Simulation summary

When Au<sub>2</sub>CuSi (Imm2, no. 44) is calculated with r²SCAN, the mean interband ε″ (800–2500 nm) is 38.
When Cl<sub>6</sub>Li<sub>2</sub>MnSn (R3, no. 146) is calculated with r²SCAN+U, the energy above the convex hull is 40 meV per atom, the D<sub>calc</sub> is 2.94 g/cm^3 and the DFT+SOC formation energy is -1.613 eV per atom.
When Ag<sub>5</sub>La<sub>2</sub>Mg<sub>12</sub> (R-3m, no. 166) is calculated with r²SCAN, the Bader partial charge averaged over La sites is 1.16 e, the Bader partial charge averaged over Mg sites is 1.01 e and the Bader partial charge averaged over Ag sites is -2.88 e.
We ran r²SCAN on Ca<sub>3</sub>Ga<sub>2</sub>Si<sub>3</sub> (Cmcm, no. 63) and found that its CIE 1976 lightness is 72, its CIELAB a* (+ red, − green) is -2, its colour coordinate b* is -2 and its CIELAB chroma is 3.
We ran r²SCAN+rVV10 shifted to the HSE06 gap on Sr4As2O (I4/mmm) and found that its computed absorption threshold measured from the band-gap energy is 0.09 eV, its photon energy hν at the 10 per micron onset of direct absorption is 2.63 eV, its absorption coefficient at 589 nm from direct transitions is 3.8 per μm and its ideal solar cell efficiency η (thickness L = 0.5 μm, direct absorption) is 22.9 %.
We ran r²SCAN on As<sub>7</sub>Cu<sub>9</sub>Mn<sub>3</sub>Nd<sub>2</sub> (P-6, no. 174) (remark: 4f levels left out) and found that its computed VBM–CBM gap is 0.00 eV.
When C<sub>10</sub>H<sub>15</sub>Br<sub>2</sub>N<sub>3</sub>Zn (P-1, no. 2) is calculated with r²SCAN+rVV10, the volume is 10.6 Å^3/atom.
When AlCo<sub>2</sub>Zr<sub>6</sub> (Immm, no. 71) is calculated with r²SCAN, the volume is 19.7 Å^3/atom.
We ran r²SCAN on AlFeTi (Pnma, no. 62) and found that its Bader partial charge averaged over Ti sites is 1.07 e, its Bader partial charge averaged over Fe sites is -1.74 e and its Bader partial charge averaged over Al sites is 0.68 e.
We ran r²SCAN shifted to the HSE06 gap on La<sub>2</sub>Na<sub>3</sub>S<sub>6</sub>Ti (C2/m, no. 12) and found that its computed absorption threshold measured from the band-gap energy is 0.91 eV, its photon energy hν at the 10 per micron onset of direct absorption is 4.07 eV, its absorption coefficient at 589 nm from direct transitions is 0.00 per μm and its ideal solar cell efficiency η (thickness L = 0.5 μm, direct absorption) is 4.5 %.
When CuRb<sub>2</sub>S<sub>4</sub>V (Fddd, no. 70) is calculated with r²SCAN+rVV10, the effective electron mass in the a direction is 2.1 m₀, the electron m* (∥ b) is 3.7 m₀ and the electron effective mass m<sub>e</sub>* along the c direction is 15 m₀.
When AuCl<sub>6</sub>HgK<sub>2</sub> (C2/m, no. 12) is calculated with r²SCAN+rVV10, the conduction-band effective mass is 5.30 m₀.